EuOs2P2 in I4/mmm by r2SCAN -> mean Bader basin volume (Eu) 18.8 Å³, mean Bader basin volume (Os) 18.0 Å³, mean Bader basin volume (P) 16.7 Å³
Tb-Pd-In compound Tb11Pd4In9 in #65 by r2SCAN -> mean Bader basin volume (Tb) 19.2 Å³, mean Bader basin volume (Pd) 25.0 Å³, mean Bader basin volume (In) 31.0 Å³
PbCd3(CO3)4 in R32 by r2SCAN -> mean Bader basin volume (Pb) 21.2 Å³, mean Bader basin volume (Cd) 14.7 Å³, mean Bader basin volume (C) 3.2 Å³, mean Bader basin volume (O) 14.3 Å³
Gd-Pd-In compound GdPdIn in #189 by r2SCAN -> mean Bader basin volume (Gd) 18.4 Å³, mean Bader basin volume (Pd) 24.7 Å³, mean Bader basin volume (In) 23.5 Å³